Task: estimate the r2SCAN+rVV10 result for SrAs [P-62m, no. 189].
Answer: D$_{calc}$ 4.42 g cm⁻³, decomposition energy ΔE$_d$ (compound minus competing phases) -22 meV/atom and cohesive energy per atom 3.80 eV per atom

Task: estimate the DFT-r2SCAN result for NaLiCl2 [P4/mmm].
Answer: D$_{calc}$ 2.13 g cm⁻³, decomposition energy ΔE$_d$ (compound minus competing phases) 34 meV/atom and cohesive energy per atom 3.36 eV per atom